{"compound": "the aqueous cleavage of the Si-Si bond of SiH(SiH3)F-SiH3 (a cluster model of silicon) by water (helped by H3PO4)", "system": "3 further explicit waters, etchant at 1 mol/L, associative path", "method": "LC-ωPBE-D3(BJ)/SMD//B3LYP-D4", "remark": "this method missed its lab check; in ωB97M-V/SMD it lies below a neighboring minimum, so is no barrier from that side", "free energy of the third transition state (3 hydrogen transfers) relative to the isolated reactants at 25 °C [kJ/mol]": 108.6}
{"compound": "aqueous OH⁻ etching of the Si–Si bond in SiF3-SiH2PH2, a cluster model of P-doped Si", "system": "microsolvated by 3 extra waters, 1 mol/L etchant, associative route", "method": "DLPNO-CCSD(T)/CBS//B3LYP-D4 plus ωB97M-V/SMD solvation", "remark": "this method missed its lab check; in ωB97M-V/SMD it lies below a neighboring minimum, so is no barrier from that side", "free energy of the third transition state (2 hydrogen transfers) relative to the isolated reactants at 25 °C [kJ/mol]": -11.1}
{"compound": "rupture of the Si–H bond in SiH(OH)2-H on reaction with F⁻ in aqueous medium", "system": "microsolvated by 3 extra waters, 1 mol/L etchant, associative route", "method": "DLPNO-CCSD(T)/CBS//B3LYP-D4 plus ωB97M-V/SMD solvation", "remark": "this method missed its lab check; in ωB97M-V/SMD it lies below a neighboring minimum, so is no barrier from that side", "free energy of the third activated complex (H transfer) relative to the sum of the individual reactant free energies at 25 °C [kJ/mol]": 55.8}
{"compound": "reaction Sn(CH3)2(OH)-OSn(OH)2CH3 + HF (aqueous Sn–O cleavage, tin-oxo resist cluster model)", "system": "with 3 extra explicit water molecules and 1 M etchant, route where the new group first attaches to the metal", "method": "PBE0-D3(BJ)/SMD//B3LYP-D4", "remark": "this method missed its lab check; no saddle was found, so a constrained structure stands in for it; includes the metal's uptake of water; the metal may hold too few waters; forms with a further bridge, which can be much lower, were left out", "Gibbs energy of the third transition state relative to the separated reactants (Sn-O forms and Sn-O breaks, 25 °C) [kJ/mol]": 2.9}
{"compound": "H3O⁺-mediated Si–O bond hydrolysis in Si(OH)3–OSi(OH)2F (SiO2 cluster model) in aqueous solution", "system": "microsolvated by 3 extra waters, 1 mol/L etchant, associative route", "method": "LC-ωPBE-D3(BJ)/SMD//B3LYP-D4", "remark": "this method missed its lab check; a structure keeps a stray imaginary mode; probably too high, as the hydronium must stay beside the bond", "free energy of the third transition state (Si-O bond breaking with hydrogen transfer) with respect to the isolated reactants at 25 °C [kJ/mol]": 89.9}
{"compound": "breaking of the Hf–O bond of cluster Hf(OH)3–OZr(OH)3 (model of doped or mixed HfO2) by H2O2 in water without cleaving the O–O bond of H2O2", "system": "with 3 extra explicit water molecules and 1 M etchant, route where the new group first attaches to the metal", "method": "PBE0-D3(BJ)/SMD//B3LYP-D4", "remark": "this method missed its lab check; in ωB97M-V/SMD it lies below a neighboring minimum, so is no barrier from that side; includes the metal's uptake of water; the metal may hold too few waters; forms with a further bridge, which can be much lower, were left out", "free energy of the third activated complex (H transfer) relative to the sum of the individual reactant free energies at 25 °C [kJ/mol]": -85.9}
{"compound": "the aqueous cleavage of the Si-N bond of SiF2-NH in the ring SiF2NH(SiH2NH)3 (a cluster model of silicon nitride) by HF with H3O⁺", "system": "3 further explicit waters, etchant at 1 mol/L, its parts already together, associative path", "method": "ωB97M-V/SMD//B3LYP-D4", "remark": "this method missed its lab check; no saddle was found, so a constrained structure stands in for it", "ΔG(separated reactants → Si-N cleavage TS3) at 25 °C [kJ/mol]": -4.0}